First-principles data

Q: What does DFT-PBE give for monoclinic HfZr2TiTe8 (P2/m, monoclinic) (remark: doubtful: it includes the strain energy of another functional's geometry)?
A: The energy of mixing from Hf3TiTe8 and Zr3TiTe8 in the P2/m structure is 0.787 meV/atom.